Ta in P42/mnm, interstitial H, under 1 bar of H2, if no compound forms; RPBE on rescaled r²SCAN geometries; log₁₀ c_eq (dissolved H atoms per host atom, T = 800 °C) -2.1